Computed values

Compound  Space group  Functional  Permittivity at 633 nm (ε1)  Permittivity at 633 nm (ε2)
Zr₂O  P312  r²SCAN  2.6  23
Sn₄S₅  I4/m  r2SCAN+rVV10  12  4.4
Mg₂Rh₃Sn  Cmmm  r²SCAN  -2.1  19
Y4SbPS2  P2/m  r²SCAN  3.8  4.3
Sr2YPd4Ge3  P-4m2  r²SCAN  -4.7  12
Ti2Ru5B4  Pbam  r²SCAN  18  23
NiIr₈  I4/mmm  r²SCAN  -25  38
Ti₂Rh₂In  P4/mbm  r²SCAN  3.8  30
tetradymite-type Hf₂PTe₂  -  r2SCAN+rVV10  11  7.0
AgBiVO₅  C2/c  r²SCAN  4.4  1.0
Ca₃LaRh  C2/m  r²SCAN  -4.9  8.5
La₂Pt₆P₃  I4₁/amd  r²SCAN  2.0  17
LaPt₂Al  Pnma  r²SCAN  0.16  23
ScZrGa₆  P4/mmm  r²SCAN  -1.3  28
LaZn₂  P6/mmm  r²SCAN  -6.9  16
Sc2Ru3Sn5  I-43m  r²SCAN  14  18
Ba₆Zn₅In  Cmmm  r²SCAN  -5.4  14
La3Pd2Si2N3  I4/mmm  r²SCAN  3.1  5.3
Y₆Ir₂Te₃Se  C2/m  r2SCAN+rVV10  7.4  4.9
CoPdIn₂  P4/mmm  r²SCAN  3.2  14
Ba₅Au₂N₂  C2/m  r2SCAN+rVV10  2.4  8.6
CaRhIrSi₂  I4̄m2  r²SCAN  2.1  16
La₂Pt₄InSi₃  P4̄m2  r²SCAN  -2.5  11
Ag₈Zn₃Ga₂  C2/m  r²SCAN  -15  20
Hf2Cu2Ga  P4/mbm  r²SCAN  -0.03  22
Sc₃BSb  Pm3̄m  r²SCAN  2.9  17
Ti₃Au₂Ga₃  Immm  r²SCAN  3.3  22
La2Cu4AuSi3  P-4m2  r²SCAN  -2.1  15
Na₃PtH₄  Cmcm  r²SCAN  -0.22  1.5
BaMg₄Ag₄  I4/m  r²SCAN  -11  8.5
La₃Pt₄As₂  C2/m  r²SCAN  2.2  17
Ti₃Ru₄Zn  P4/mmm  r²SCAN  19  28